- PbSnCl4 [Pmn2_1, No. 31]: PBEsol (remark: doubtful: it includes the strain energy of another functional's geometry) ΔH_f -1.11 eV per atom
- ZnCdHfSnO6 [R3, No. 146]: MACE-MPA-0 (machine-learned potential) ΔH_f -2.17 eV per atom